{"formula": "In5Ni2Ti4", "sg": "No. 10", "xc": "DFT-r2SCAN", "volume dependence of the magnetic moment, ∂ln m/∂ln V": 2.27, "B [GPa]": 102}
{"formula": "Sr3Rh4Cu2", "sg": "C2/m", "xc": "DFT-r2SCAN", "volume dependence of the magnetic moment, ∂ln m/∂ln V": 2.01, "B [GPa]": 76.6}
{"formula": "B2CaCoFe", "sg": "No. 119", "xc": "DFT-r2SCAN", "volume dependence of the magnetic moment, ∂ln m/∂ln V": 0.37, "B [GPa]": 98.6}
{"formula": "CoFe14Mn", "sg": "No. 65", "xc": "DFT-r2SCAN", "volume dependence of the magnetic moment, ∂ln m/∂ln V": 0.38, "B [GPa]": 185}
{"formula": "Ba2RhInN", "sg": "P4/mmm", "xc": "r2SCAN+rVV10", "volume dependence of the magnetic moment, ∂ln m/∂ln V": 5.53, "B [GPa]": 50.3}
{"formula": "MgMnIr2", "sg": "P4/mmm", "xc": "DFT-r2SCAN", "volume dependence of the magnetic moment, ∂ln m/∂ln V": 0.76, "B [GPa]": 191}
{"formula": "La6PtSn2", "sg": "No. 189", "xc": "DFT-r2SCAN", "volume dependence of the magnetic moment, ∂ln m/∂ln V": 1.67, "B [GPa]": 48.3}
{"formula": "CuNi3Pt12", "sg": "No. 123", "xc": "DFT-r2SCAN", "volume dependence of the magnetic moment, ∂ln m/∂ln V": 0.93, "B [GPa]": 250}